Simulation summary

compound  symmetry  case  method  result
HfCl₄  P2/c, no. 13  -  HSE03  calculated VBM–CBM gap 5.0 eV
ZrTaB₄  P6/mmm, no. 191  -  PBEsol  lattice parameter a 3.119 Å; unit-cell parameter c 6.782 Å
Zn₂SiO₄ phase II  -  Sn-for-Si substitution, 1-in-4 replacement  PBEsol  lattice parameter a 7.082 Å; unit-cell parameter c 6.618 Å; average bond length at the dopant site (4 nearest neighbors) 1.958 Å; relative change in volume per atom 4.209 %
(100) HfTiO₄ surface  C2, no. 5  d_slab = 7.3 Å  PBEsol  electron affinity (EA) 4.6 eV